Simulation summary

Within r2SCAN meta-GGA, monoclinic sodium azide is found to have a maximum zone-centre vibrational frequency of the computational cell of 2195 cm^-1.

monoclinic Mg₄BiSbN₆ in Cm, No. 8 was studied in r2SCAN meta-GGA, where its maximum zone-centre vibrational frequency of the computational cell equals 717.0 cm^-1 and its energy of mixing ΔE_mix (reference states: Mg₂SbN₃ and Mg₂BiN₃, both in space group Cmc21) equals 2.333 meV atom⁻¹.